{"formula": "α-cristobalite SiO2(101) with single silanols (one OH per surface Si) at 4.9 per nm²", "case": "reaction O-SiMe3* + O3 → O-SiMe2(OOOMe)* (oxidant's insertion; following O-H* + SiMe3(NMe2) → O-SiMe3* + HNMe2; the grafted Si is bonded to one O of the surface), 1.63 nm² surface cell", "xc": "RPBE//r2SCAN+rVV10", "remark": "not checked against measurements", "reactant adsorption energy (negative if bound) [eV]": 0.12, "E_rxn (product vs. separated reactants) [eV]": -2.15, "energy change from the separated reactants to the product, at the best site located [eV]": -2.22}
{"formula": "mono-H-terminated Si(111), one H per top-layer Si", "case": "etch step (*Si)3SiH + HBr(g) → (*Si)2SiHBr + *SiH (HBr breaking the Si-Si back bond), 1.15 nm² surface cell", "xc": "ωB97M-V//r2SCAN+rVV10 with a CCSD(T) cluster correction", "remark": "not checked against measurements", "reactant adsorption energy before reaction (negative means binding) [eV]": -0.14, "product energy with respect to the separated reactants [eV]": 0.00}
{"formula": "Si0.5Ge0.5(100)(2×1) with two Cl per dimer (one on each atom)", "case": "etch step (*Ge)(*Si)(*SiCl)GeCl + HCl(g) → (*Si)(*SiCl)GeCl2 + *GeH (HCl breaking the Ge-Ge back bond), at the Ge that starts bonded to Cl at 2.16, Si at 2.40, Si at 2.47 and Ge at 2.44 Å, whose 2.44 Å bond breaks, 1.22 nm² cell", "xc": "HSE06-D3(BJ)//r2SCAN+rVV10", "remark": "not checked against measurements; one random arrangement of the alloy", "E_ads of the reactant (negative if bound) [eV]": -0.17, "energy of reaction (infinitely separated reactants to product) [eV]": 0.64}
{"formula": "β-Si3N4(0001) terminated with 6.0 NH2/nm² and 6.0 NH/nm²", "case": "etch step (*N)2SiF2 + Cl2(g) → (*N)SiClF2 + *NCl (Cl2 breaking the Si-N back bond; once the site has reacted with 1 HF; the site also has a dative bond to *NH2), 1.50 nm² surface cell", "xc": "HSE06-D3(BJ)//r2SCAN+rVV10", "remark": "not checked against measurements", "reactant adsorption energy before reaction (negative means binding) [eV]": -0.42, "product energy with respect to the separated reactants [eV]": 0.70}
{"formula": "hydroxylated β-Ga2O3(010), with 5.8 terminal OH and 5.8 bridging OH per nm²", "case": "reaction OH* + MeSO3H → O3SMe* + H2O (surface group's replacement), 1.37 nm² cell", "xc": "r2SCAN+rVV10", "remark": "not checked against measurements", "reactant adsorption energy (negative if bound) [eV]": -1.15, "energy change on going from the separated reactants to the separated products [eV]": -0.90, "reaction energy excluding product desorption (separated reactants to adsorbed products) [eV]": -1.74, "desorption energy of the gaseous product [eV]": 0.84}
{"formula": "otherwise H-saturated 4H-SiC(000-1)", "case": "reaction SiHCl3(g) → SiCl3* + H* (dissociative adsorption) at two neighbouring top atoms (bare C and bare C), 0.98 nm² surface cell", "xc": "r2SCAN+rVV10", "remark": "not checked against measurements", "reactant adsorption energy (negative if bound) [eV]": -0.40, "E_rxn (product vs. separated reactants) [eV]": -4.33}
{"formula": "2×1-reconstructed clean Ge(001)", "case": "reaction NH3(g) → NH2* + H* (dissociative adsorption) at neighbouring atoms of two dimers in one row (bare Ge and bare Ge), 2.56 nm² surface cell", "xc": "r2SCAN+rVV10", "remark": "not checked against measurements", "reactant adsorption energy (negative if bound) [eV]": -1.23, "E_rxn (product vs. separated reactants) [eV]": -0.82}